DFT (r2SCAN) predicts that a neutral As vacancy (site 3 of 5) in Ga2Al3As5 [Cm] (30-atom cell) has an average outward breathing displacement of the defect's nearest neighbours of -0.238 angstrom and a maximum host-atom displacement Δr_max of 0.374 angstrom.
DFT (PBEsol) gives the neutral V_{Sr} defect in double perovskite CoO6ReSr2 (30 atoms per supercell) an average outward breathing displacement of the defect's nearest neighbours of 0.031 angstrom and a maximum host-atom displacement Δr_max of 0.293 angstrom.
DFT (r2SCAN) gives the neutral V_{Ag} defect (next to 5 Ag, 5 Al and 2 Y) in Y-Ag-Al compound YAg7Al5 [C2] (26 atoms per supercell) an average outward breathing displacement of the defect's nearest neighbours of -0.045 angstrom and a maximum host-atom displacement Δr_max of 0.136 angstrom.
DFT (r2SCAN) predicts that the neutral As_{Ga} defect (next to 2 As and 2 P) in As2Ga3P [C222_1] (24 atoms per supercell) has an average outward breathing displacement of the defect's nearest neighbours of 0.132 angstrom and a maximum host-atom displacement Δr_max of 0.233 angstrom.
r²SCAN+D3(BJ) predicts that a neutral Se-on-Sb antisite (site 1 of 2) in Sb2SnSe5 [P1] (32-atom cell) has an average outward breathing displacement of the defect's nearest neighbours of 0.185 angstrom and a maximum host-atom displacement Δr_max of 1.000 angstrom.
DFT (r2SCAN) gives the neutral V_{Pt} defect (next to 6 Pt and 6 Rh) in Rh-Pt compound Rh3Pt5 [I4/mmm] (32 atoms per supercell) an average outward breathing displacement of the defect's nearest neighbours of -0.068 angstrom and a maximum host-atom displacement Δr_max of 0.089 angstrom.
DFT (r2SCAN) predicts that the neutral V_{Mn} defect in rubidium manganese fluoride Rb2MnF5 [P4/mmm] (32 atoms per supercell) has an average outward breathing displacement of the defect's nearest neighbours of 0.428 angstrom and a maximum host-atom displacement Δr_max of 0.505 angstrom.
hybrid DFT (HSE06) predicts that the neutral Zr_{Ti} defect in zirconium titanium platinum silicide ZrTiPt2Si2 [P-4m2] (48 atoms per supercell) has an average outward breathing displacement of the defect's nearest neighbours of 0.085 angstrom and a maximum host-atom displacement Δr_max of 0.086 angstrom.
r²SCAN+D3(BJ) predicts that the neutral V_{I} defect (site 1 of 4) in I (iodine) [C2] (24 atoms per supercell) has an average outward breathing displacement of the defect's nearest neighbours of -0.191 angstrom and a maximum host-atom displacement Δr_max of 0.294 angstrom.
DFT (r2SCAN) gives the neutral Pt_{Pd} defect (site 2 of 5) in Pt-Pd-Bi compound PtPd12Bi3 [P4/mmm] (32 atoms per supercell) an average outward breathing displacement of the defect's nearest neighbours of 0.000 angstrom and a maximum host-atom displacement Δr_max of 0.018 angstrom.
DFT (r2SCAN) gives the neutral V_{Te} defect (next to 2 Cd, 1 Hg and 1 Zn) in cadmium mercury zinc telluride Cd3HgZn2Te6 [Pm] (24 atoms per supercell) an average outward breathing displacement of the defect's nearest neighbours of -0.242 angstrom and a maximum host-atom displacement Δr_max of 2.030 angstrom.
DFT (r2SCAN) predicts that the neutral Ga_{As} defect in AlAs2Ga3P2 [Cmm2] (32 atoms per supercell) has an average outward breathing displacement of the defect's nearest neighbours of 0.010 angstrom and a maximum host-atom displacement Δr_max of 0.128 angstrom.